Computed values

r²SCAN + transition-state theory with a kT/h prefactor run on near-interface Si dangling bond with three C neighbours in SiO₂ on the polar 4H-SiC surfaces, 0.8 Å into the 4H-SiC from interface 1, the Si face, (0001), of 4H-SiC against SiO2, total charge 0, reaction: Si• + H2O → Si-OH + H (remark: one path at one site in one model; the released atom ends up bonded, not free; not checked against measurements) finished: log10 k_f (k_f in s⁻¹, ZPE-corrected) at 125 °C = -1.9, log10 k_f (k_f in s⁻¹, ZPE-corrected) at 400 °C = 4.4, log10(k_reverse [s⁻¹]) at 125 °C, incl. ZPE = -21.0, log10(k_reverse [s⁻¹]) at 400 °C, incl. ZPE = -6.9